Calculated properties

## Ni3HfGe2 (P63/mmc)
PBEsol results
minimum optical phonon frequency ω_min at the Γ point (imaginary modes negative): 59.77 cm^-1